Simulation summary

## W2S2TeSe (space group Imm2)
r2SCAN+D3(BJ) results
directionally averaged hole effective mass (harmonic mean): 1.297 m₀
mixing enthalpy with respect to P-6m2 WSSe and P-6m2 WSTe: -1.404 meV atom⁻¹

## ScNi2Al (space group #225)
mBEEF results
density of states within about 0.2 eV of the Fermi energy: 0.553 states/eV per atom
Fermi-surface average of v_F: 5.194 10⁵ m/s